First-principles data

clean cobalt (0001) surface, bis(ethylcyclopentadienyl)ruthenium adsorbed on a full inhibitor layer of aniline (bound by aniline → C6H6N* + ½ H2; 2.0 per nm²), less one molecule per cell,, cell footprint 1.47 nm², gas pressure set to 10 Pa; transition-state theory on r2SCAN+rVV10 (remark: not checked against measurements; with estimated vibrations); log10 of the equilibrium fractional coverage by the intact molecule, ignoring reactions (250 °C) -3.2
gaseous TiClI, name: chloroiodotitanium; CCSD(T)//ωB97X-D3(BJ) (remark: not checked against measurements); adiabatic ionization energy 7.93 eV
adsorbed AlCl on Cu(111); rev-vdW-DF2 (remark: this method missed its lab check); adsorption energy (negative if bound) -2.14 eV; formation energy (against Al(s), HCl(g) and H2(g)) -1.75 eV
polar Pca2_1 Hf0.5Zr0.5O2(111) slab between the (0001) faces of two ruthenium electrodes shorted together, 6 cation planes thick, ordered alloy, hcp Ru strained to fit the film, abrupt single-domain model, polarization counted from cubic fluorite, with 1 O added for each outermost cation at its top interface, polarized toward the top interface; TASK on r2SCAN+rVV10 geometries (remark: not checked against measurements); shift of the top interface's electron barrier from the stoichiometric interface's 0.73 eV
the gas-phase oxidative addition Ru(PhEt) + CH3CH2I → Ru(C2H5)(PhEt)I, PhEt: ethylbenzene; PBE0-D3(BJ)//ωB97X-D3(BJ) (ωB97X-V for some structures) (remark: the same calculation in ωB97M-V missed its lab check on transition metals' reaction enthalpies); reaction enthalpy at 298 K -303.4 kJ/mol
ZrNi4Zn in F-43m, r2SCAN-optimized geometry; r2SCAN with spin–orbit coupling; product ρλ of resistivity and mean free path (constant mean free path) 16.9 ×10⁻¹⁶ Ω m²
clean RuAl(110), surface Ru atom (bonded to 6 Al and 4 Ru, and to C and Si of the adsorbate; 0.3 Å above the adsorbate-free surface's top heavy atom) beside reacted SiMe3F (split into C2H6FSi (on Ru) and CH3 (on Ru)), adsorbate coverage of 1.00 per nm²; PBEsol ΔSCF on r2SCAN+rVV10 geometries (remark: its lab check passed, but had no case like this; its calibration, in a metal, may not carry over; other products may be lower); core-level Ru 3d5/2 binding energy (from the Fermi level, calibrated to one measured line) 279.11 eV
gas-phase reaction Al(CH3)2Br → Al(CH2)Br + CH4; RPBE//PBE0-D3(BJ) (remark: not checked against measurements); reaction enthalpy at 298 K 249.9 kJ/mol
Si2H6* → 2 SiH3* on O-precovered Mo(110) (8.0 O/nm²), slab cell with a surface area of 1.12 nm²; r2SCAN+rVV10//rev-vdW-DF2 (remark: the same calculation in rev-vdW-DF2 missed its lab check on clean surfaces' barriers; the layer rearranges into a higher form than its reference, and a lower one may exist; an adsorbate has partly split; an adsorbed state may be short-lived; it may split as it lands); activation barrier from the adsorbed reactant 0.65 eV
OH-covered SiO2 (101) surface (α-cristobalite model) with 4.9 (Si-O)3Si-OH groups per nm², etch step (*O)3Si(OH) + HCl(g) → (*O)2SiCl(OH) + *OH (HCl breaking the Si-O back bond), 1.63 nm² slab cell; r2SCAN+rVV10; Bader charge of the reacting Si atom at the transition state 3.28 e; Bader charge of the reacting O atom at the transition state -1.50 e; Bader charge of the reacting Cl atom at the transition state -0.77 e; Bader charge of the reacting H atom at the transition state 0.64 e
Mo3Si in Pm-3n, unsupported (100) film with a thickness of 0.43 nm, made, 3-atomic-layer slab, Mo/Si termination on both surfaces, T = 300 K, transport along the higher-conductivity in-plane <100> direction; PBEsol on rescaled r2SCAN geometries (remark: not checked against measurements); ballistic conductance per width (Fermi level shifted by -0.2 eV) 5.61 G₀/nm; ballistic conductance per width (Fermi level shifted by -0.1 eV) 5.78 G₀/nm; ballistic conductance per width (Fermi level shifted by +0.1 eV) 5.14 G₀/nm; ballistic conductance per width (Fermi level shifted by +0.2 eV) 5.17 G₀/nm
neutral Ga atom interacting with a neutral Pb atom in vacuum, lowest-energy state found, with respect to the isolated atoms; scalar-relativistic CCSD(T) (remark: not checked against measurements); interaction energy (0.8 Å apart) 556.7 eV; interaction energy (0.9 Å apart) 344.6 eV; interaction energy (1 Å apart) 214.9 eV
free-standing (001) slab of tetragonal (P42/nmc) ZrO2 with 4 cation layers, orientation given for a 3.6 × 3.6 × 5.2 Å bulk cell, each surface carrying 2 adsorbed H2O per 26 Å²; one-shot HSE06 on r2SCAN+rVV10 orbitals and geometries (remark: not checked against measurements; the film left that phase as it relaxed, and what it became depends on the search); excess energy per surface area (mean of both faces, relative to the crystal and free H2O at 0 K) -0.067 J/m²; energy relative to the bulk monoclinic (P21/c) phase and free H2O at 0 K 69.4 meV per cation
elementary step Ti(NH3)Cl3* → Ti(NH2)Cl3* + H* at the N/Ti-terminated (100) surface of TiN; rev-vdW-DF2; N-H distance in the transition state (breaking bond) 1.37 Å; magnitude of the transition state's imaginary frequency (rigid slab) 1426 cm-1; net Bader charge on the adsorbate in the transition state -0.47 e; zero-point correction to the forward barrier -0.13 eV
NiSi2 in Fm-3m, unsupported Ø 1.21 nm nanowire with [100] axial orientation, made, modeled as a periodic Ni16Si32 cell of 48 atoms; RPBE on rescaled r2SCAN geometries (remark: this method missed its lab check on elements' work functions); work function 4.64 eV
neutral Kr atom interacting with a neutral Lu atom in vacuum, lowest-energy electronic solution found, head-on encounter, energy as ECM; scalar-relativistic PBE0 (remark: not checked against measurements); distance of closest approach (at 1000 eV) 0.678 Å; distance of closest approach (at 3000 eV) 0.501 Å